Computed values

When the gas-phase reaction Ru(dmpd)2 + Si(NH2)4 → Ru(dmpd)(NH2) + Si(NH2)3(CH(C(CH2)(CH3))2) (second reactant: a molecular model of an amino group; surface modeled: silicon nitride; dmpd: 2,4-dimethylpentadienyl) is calculated with r2SCAN-D4//ωB97X-D3(BJ) (remark: not checked against measurements), the ΔrH(298 K) is 246.9 kJ mol⁻¹.
We ran PW6B95-D3(BJ)//ωB97X-D3(BJ) on the gas-phase ligand exchange MoO2(acac)2 + Al(CH3)2Cl → MoO2(acac)Cl + Al(acac)(CH3)2 (acac: acetylacetonate) (remark: not checked against measurements) and found that its ΔrH(298 K) is -82.8 kJ mol⁻¹.
We ran r2SCAN-D4//ωB97X-D3(BJ) on the vapor-phase conversion of TaH2Cl3 and AlH3 into TaH3Cl2 and AlH2Cl by exchange of ligands (remark: not checked against measurements) and found that its ΔrH(298 K) is -5.9 kJ mol⁻¹.
When the homogeneous gas-phase protolytic reaction between Rh(CH3O)2Cl and CH3OH producing Rh(CH3O)3 and HCl is calculated with PBE0-D3(BJ)//ωB97X-D3(BJ) (remark: the same calculation in ωB97M-V missed its lab check on transition metals' reaction enthalpies), the ΔrH(298 K) is 56.4 kJ mol⁻¹.
When the homogeneous gas-phase protolytic reaction between SnH3Cl and H2 producing SnH4 and HCl is calculated with ωB97M-V//ωB97X-D3(BJ), the ΔrH(298 K) is 70.5 kJ mol⁻¹, the Gibbs free energy of reaction at 100 °C and 1 bar is 67.2 kJ mol⁻¹, the Gibbs free energy of reaction at 200 °C and 1 bar is 66.7 kJ mol⁻¹, the Gibbs free energy of reaction at 300 °C and 1 bar is 66.4 kJ mol⁻¹ and the Gibbs free energy of reaction at 400 °C and 1 bar is 66.2 kJ mol⁻¹.
We ran PW6B95-D3(BJ)//ωB97X-D3(BJ) on the gas-phase ligand exchange Sc(CH3)2Br + Al(CH3)3 → Sc(CH3)3 + Al(CH3)2Br (remark: not checked against measurements) and found that its ΔrH(298 K) is 70.2 kJ mol⁻¹.
When the gas-phase addition MoOCl4 + SiH3N(CH3)2 → Mo(N(CH3)2)(SiH3O)Cl4 is calculated with PBE0-D3(BJ)//ωB97X-D3(BJ) (ωB97X-V for some structures) (remark: not checked against measurements), the ΔrH(298 K) is -43.9 kJ mol⁻¹.
When the gas-phase protolysis Rh(EtCp)(chd) + HCOOH → Rh(HCOO)(chd) + EtCpH (EtCpH: 1-ethylcyclopentadiene, chd: 1,3-cyclohexadiene) is calculated with PW6B95-D3(BJ)//ωB97X-D3(BJ) (remark: the same calculation in ωB97M-V missed its lab check on transition metals' reaction enthalpies), the ΔrH(298 K) is 98.0 kJ mol⁻¹.
We ran PBE0-D3(BJ)//ωB97X-D3(BJ) on the gas-phase ligand exchange Zr(N(CH3)2)4 + Si2H6 → ZrH(N(CH3)2)3 + CH3N(CH3)SiH2SiH3 (remark: not checked against measurements) and found that its ΔrH(298 K) is 55.7 kJ mol⁻¹.
We ran PBE0-D3(BJ)//ωB97X-D3(BJ) on the gas-phase ligand exchange Hf(N(CH3)2)4 + SiH(CH3)3 → HfH(N(CH3)2)3 + Si(CH3)3(N(CH3)2) (remark: not checked against measurements) and found that its ΔrH(298 K) is 40.2 kJ mol⁻¹.
When the gas-phase oxidative addition Rh(C2H4)2(acac) + CH3CH2I → Rh(C2H4)2(C2H5)(acac)I (acac: acetylacetonate) is calculated with PBE0-D3(BJ)//ωB97X-D3(BJ) (remark: the same calculation in ωB97M-V missed its lab check on transition metals' reaction enthalpies), the ΔrH(298 K) is -2.6 kJ mol⁻¹.
We ran r2SCAN-D4//ωB97X-D3(BJ) on the gas-phase protolysis Pt(CH3)2(cod) + CH3CH2OH → Pt(CH3CH2O)(CH3)(cod) + CH4 (cod: 1,5-cyclooctadiene) (remark: the same calculation in ωB97M-V missed its lab check on transition metals' reaction enthalpies) and found that its ΔrH(298 K) is -41.8 kJ mol⁻¹.
We ran CCSD(T)//ωB97X-D3(BJ) on the gas-phase protolysis Ta(NH2)3I2 + NH3 → Ta(NH2)4I + HI (remark: the same calculation in ωB97M-V missed its lab check on transition metals' reaction enthalpies) and found that its ΔrH(298 K) is 50.6 kJ mol⁻¹.
We ran PBE0-D3(BJ)//ωB97X-D3(BJ) on the vapor-phase conversion of GaF3 and SiCl(CH3)3 into GaClF2 and SiF(CH3)3 by exchange of ligands (remark: not checked against measurements) and found that its ΔrH(298 K) is -70.8 kJ mol⁻¹.
We ran PW6B95-D3(BJ)//ωB97X-D3(BJ) on the vapor-phase oxidative addition (OA) step RuCl2(CO)2 + HI → RuHCl2I(CO)2 (remark: the same calculation in ωB97M-V missed its lab check on transition metals' reaction enthalpies) and found that its ΔrH(298 K) is 16.1 kJ mol⁻¹.
We ran r2SCAN-D4//ωB97X-D3(BJ) on the gas-phase oxidative addition Ir(hfac)(CO) + CH4 → IrH(hfac)(CH3)(CO) (hfac: hexafluoroacetylacetonate) (remark: the same calculation in ωB97M-V missed its lab check on transition metals' reaction enthalpies) and found that its ΔrH(298 K) is -134.8 kJ mol⁻¹.
We ran ωB97M-V//ωB97X-D3(BJ) on the vapor-phase exchange reaction of SiH(CH3)2(N(CH3)2) with SiH4 producing SiH2(CH3)(N(CH3)2) and SiH3CH3 (remark: not checked against measurements) and found that its ΔrH(298 K) is 7.2 kJ mol⁻¹, its Gibbs free energy of reaction at 100 °C and 1 bar is 3.4 kJ mol⁻¹, its Gibbs free energy of reaction at 200 °C and 1 bar is 2.4 kJ mol⁻¹, its Gibbs free energy of reaction at 300 °C and 1 bar is 1.4 kJ mol⁻¹ and its Gibbs free energy of reaction at 400 °C and 1 bar is 0.4 kJ mol⁻¹.
We ran PBE0-D3(BJ)//ωB97X-D3(BJ) on the gas-phase silylation reaction HfI4 + Si2Cl6 → Hf(SiCl3)I3 + SiCl3I (remark: not checked against measurements; an atom bridges the metal and another atom in the product) and found that its ΔrH(298 K) is 105.7 kJ mol⁻¹.
When the vapor-phase oxidative addition (OA) step Pt(CH3)2 + PH3 → PtH(CH3)2(PH2) is calculated with PW6B95-D3(BJ)//ωB97X-D3(BJ) (remark: the same calculation in ωB97M-V missed its lab check on transition metals' reaction enthalpies; a species has a lower, rearranged form; strong spin-orbit coupling is left out; a species is a high-lying triplet, not what would really form), the ΔrH(298 K) is 69.0 kJ mol⁻¹.
We ran PW6B95-D3(BJ)//ωB97X-D3(BJ) on the gas-phase ligand exchange Cu(P(CH3)3)(acac) + BH3 → CuH(P(CH3)3) + BH2OC(CH3)(CHC(CH3)(O)) (acac: acetylacetonate) (remark: not checked against measurements) and found that its ΔrH(298 K) is -61.7 kJ mol⁻¹.
We ran CCSD(T)//ωB97X-D3(BJ) on the homogeneous gas-phase protolytic reaction between AlF3 and CH3CH2OH producing Al(CH3CH2O)F2 and HF and found that its ΔrH(298 K) is 42.2 kJ mol⁻¹.
When the gas-phase protonolysis CpNi(NO) + HI → NiI(NO) + CpH is calculated with PW6B95-D3(BJ)//ωB97X-D3(BJ) (remark: the same calculation in ωB97M-V missed its lab check on transition metals' reaction enthalpies; spin-contaminated), the ΔrH(298 K) is 26.7 kJ mol⁻¹.
When the gas-phase abstraction reaction Ru(C4H6)(PhEt) + O → Ru(cyclo[C(CH2CH2)CHCHCHCHCH])(CH2CHCHCH2) + OH (PhEt: ethylbenzene) is calculated with PBE0-D3(BJ)//ωB97X-D3(BJ) (remark: the same calculation in ωB97M-V missed its lab check on transition metals' reaction enthalpies), the ΔrH(298 K) is -14.7 kJ mol⁻¹.
We ran ωB97M-V//ωB97X-D3(BJ) on the vapor-phase conversion of RuCl4 and AlI3 into RuCl3I and AlClI2 by exchange of ligands (remark: not checked against measurements; a ground state's spin is unsure) and found that its ΔrH(298 K) is -46.2 kJ mol⁻¹, its Gibbs free energy of reaction at 100 °C and 1 bar is -53.4 kJ mol⁻¹, its Gibbs free energy of reaction at 200 °C and 1 bar is -55.4 kJ mol⁻¹, its Gibbs free energy of reaction at 300 °C and 1 bar is -57.4 kJ mol⁻¹ and its Gibbs free energy of reaction at 400 °C and 1 bar is -59.4 kJ mol⁻¹.
When the vapor-phase conversion of SiH3Br and AlH3 into SiH4 and AlH2Br by exchange of ligands is calculated with PW6B95-D3(BJ)//ωB97X-D3(BJ) (remark: not checked against measurements), the ΔrH(298 K) is -78.7 kJ mol⁻¹.
When the homogeneous gas-phase protolytic reaction between Ti(CH3)Cl3 and N2H4 producing Ti(NH2NH)Cl3 and CH4 is calculated with PBE0-D3(BJ)//ωB97X-D3(BJ) (remark: the same calculation in ωB97M-V missed its lab check on transition metals' reaction enthalpies), the ΔrH(298 K) is -156.1 kJ mol⁻¹.
When the abstraction reaction CoH(PF3)4 + CH3 → Co(PF3)4 + CH4 in the gas phase is calculated with ωB97M-V//ωB97X-D3(BJ) (remark: this method missed its lab check on transition metals' reaction enthalpies), the ΔrH(298 K) is -158.0 kJ mol⁻¹, the Gibbs free energy of reaction at 100 °C and 1 bar is -162.6 kJ mol⁻¹, the Gibbs free energy of reaction at 200 °C and 1 bar is -163.3 kJ mol⁻¹, the Gibbs free energy of reaction at 300 °C and 1 bar is -163.6 kJ mol⁻¹ and the Gibbs free energy of reaction at 400 °C and 1 bar is -163.7 kJ mol⁻¹.
We ran PW6B95-D3(BJ)//ωB97X-D3(BJ) on the gas-phase abstraction MoCp2Cl2 + CH3 → MoCp2Cl + CH3Cl (remark: the same calculation in ωB97M-V missed its lab check on transition metals' reaction enthalpies) and found that its ΔrH(298 K) is -66.6 kJ mol⁻¹.
When the protolysis reaction MoF5(g) + (CH3)2NNH2(g) → Mo(CH3N(CH3)NH)F4(g) + HF(g) is calculated with PBE0-D3(BJ)//ωB97X-D3(BJ) (remark: the same calculation in ωB97M-V missed its lab check on transition metals' reaction enthalpies), the ΔrH(298 K) is -65.5 kJ mol⁻¹.
We ran PBE0-D3(BJ)//ωB97X-D3(BJ) on the gas-phase insertion TaI5 + GeH2 → Ta(GeH2I)I4 (remark: the same calculation in ωB97M-V missed its lab check on transition metals' reaction enthalpies; the bond is only partly broken in the product) and found that its ΔrH(298 K) is -195.0 kJ mol⁻¹.
When the gas-phase ligand exchange CuCl + Si(CH3)3(N(CH3)2) → Cu(N(CH3)2) + SiCl(CH3)3 is calculated with PBE0-D3(BJ)//ωB97X-D3(BJ) (remark: not checked against measurements), the ΔrH(298 K) is 87.1 kJ mol⁻¹.
We ran PW6B95-D3(BJ)//ωB97X-D3(BJ) on the gas-phase protolysis InH2F + H2 → InH3 + HF and found that its ΔrH(298 K) is 69.2 kJ mol⁻¹.